HSE06 (partly with r2SCAN force constants) + Boltzmann transport (3- and 4-phonon and isotope scattering) run on beta-Ga2O3 (C2/m), 300 K, relaxation-time approximation finished: ν at 10% cumulative κL = 0.74 THz, ν at 50% cumulative κL = 2.3 THz, ν at 90% cumulative κL = 6.6 THz
PBEsol (partly with r2SCAN force constants) + T-matrix and Boltzmann transport run on zinc-blende BP (F-43m), Cl on P's site, charge +2, no free-carrier scattering, 1e20 defects/cm³, 300 K, relaxation-time approximation (remark: the same calculation in r2SCAN missed its lab check on dopants that give free carriers; from a small supercell, whose images affect the defect strongly) finished: ν at 50% cumulative κL = 3.0 THz, Λph at 50% cumulative κph = 710 nm
r2SCAN + T-matrix and Boltzmann transport run on gallium arsenide (GaAs), substitutional K impurity at the Ga site (K_Ga), charge -2, K relaxed off the site, no free-carrier scattering, 1e20 defects/cm³, 300 K, relaxation-time approximation (remark: this method missed its lab check on dopants that give free carriers; the defect's scattering is probably a little low; rough, as an atom is too loosely held to be harmonic) finished: ν at 50% cumulative κL = 2.0 THz, Λph at 50% cumulative κph = 53 nm
r2SCAN + T-matrix and Boltzmann transport run on 4H-SiC, substitutional Cr impurity at the C site (Cr_C), 4H polytype, quasi-cubic (k) C site, charge +1, 3 unpaired electrons, Cr relaxed off the site, like an interstitial beside a vacancy, no free-carrier scattering, 1e20 defects/cm³, 300 K, relaxation-time approximation (remark: this method missed its lab check on dopants that give free carriers; the defect's scattering is probably a little low; leaves out scattering by the defect's spin or reorientation) finished: ν at 50% cumulative κL = 2.4 THz, Λph at 50% cumulative κph = 2100 nm
HSE06 (partly with r2SCAN force constants) + T-matrix and Boltzmann transport run on c-BAs, substitutional Be impurity at the B site (Be_B), charge -1, no free-carrier scattering, 1e20 defects/cm³, 300 K, relaxation-time approximation (remark: the same calculation in r2SCAN missed its lab check on dopants that give free carriers) finished: ν at 50% cumulative κL = 4.3 THz, Λph at 50% cumulative κph = 330 nm
PBEsol (partly with r2SCAN force constants) + T-matrix and Boltzmann transport run on magnesium oxide (MgO), interstitial H (H_i), charge -1, no free-carrier scattering, 1e20 defects/cm³, 300 K, relaxation-time approximation (remark: the same calculation in r2SCAN missed its lab check on dopants that give free carriers; the defect's scattering is probably a little low) finished: ν at 50% cumulative κL = 6.1 THz, Λph at 50% cumulative κph = 29 nm
HSE06 (partly with r2SCAN force constants) + T-matrix and Boltzmann transport run on ZnInGaO4 (R3m), vacancy on O's site, ordered model, (1 Zn + 3 In)-coordinated O site, charge +2, no free-carrier scattering, 1e20 defects/cm³, 300 K, relaxation-time approximation (remark: the same calculation in r2SCAN missed its lab check on dopants that give free carriers; the defect's scattering is probably a little low; the real, disordered material conducts heat much less well; a lower structure may have been missed; this charge state may not be the stable one) finished: ν at 50% cumulative κL = 1.5 THz, Λph at 50% cumulative κph = 220 nm
r2SCAN + T-matrix and Boltzmann transport run on cubic In2O3, substitutional Mo impurity at the In site (Mo_In), C2-symmetric In site, charge +3, no free-carrier scattering, 1e20 defects/cm³, 300 K, relaxation-time approximation (remark: this method missed its lab check on dopants that give free carriers; the defect's scattering is probably a little low) finished: ν at 50% cumulative κL = 1.3 THz, Λph at 50% cumulative κph = 150 nm
r2SCAN + T-matrix and Boltzmann transport run on gallium phosphide (GaP), interstitial Cu (Cu_i), charge +1, no free-carrier scattering, 1e20 defects/cm³, 300 K, relaxation-time approximation (remark: this method missed its lab check on dopants that give free carriers; the defect's scattering is probably a little low; may not be converged in the phonon mesh) finished: ν at 50% cumulative κL = 1.4 THz, Λph at 50% cumulative κph = 330 nm
PBEsol (partly with r2SCAN force constants) + T-matrix and Boltzmann transport run on zincblende BN, interstitial Ni (Ni_i), neutral, 1e20 defects/cm³, 300 K, relaxation-time approximation (remark: the same calculation in r2SCAN missed its lab check; rough, as a distortion around the defect is nearly unstable) finished: ν at 50% cumulative κL = 12 THz, Λph at 50% cumulative κph = 49 nm
PBEsol (partly with r2SCAN force constants) + T-matrix and Boltzmann transport run on Si, interstitial C (C_i), charge +1, 1 unpaired electron, no free-carrier scattering, 1e20 defects/cm³, 300 K, relaxation-time approximation (remark: the same calculation in r2SCAN missed its lab check on dopants that give free carriers; leaves out scattering by the defect's spin or reorientation; from a small supercell, whose images affect the defect strongly) finished: ν at 50% cumulative κL = 1.4 THz, Λph at 50% cumulative κph = 990 nm
PBEsol (partly with r2SCAN force constants) + T-matrix and Boltzmann transport run on Ge, substitutional N impurity (N_Ge), charge -1, no free-carrier scattering, 1e20 defects/cm³, 300 K, relaxation-time approximation (remark: the same calculation in r2SCAN missed its lab check on dopants that give free carriers; from a small supercell, whose images affect the defect strongly; the host's gap nearly or wholly closes in this functional; the force constants are rough) finished: ν at 50% cumulative κL = 1.1 THz, Λph at 50% cumulative κph = 590 nm